Simulation summary

## underdense amorphous InGaZnO4 of density 5.24 g/cm³, O atom (bonded to 1 In, 1 Ga and 1 Zn at 1.79 to 2.14 Å), undefected host, quenched structure no. 8
r2SCAN with semicore states results
remark: such values missed their lab check; a learned potential made the glass
¹⁷O C_Q: 4.06 MHz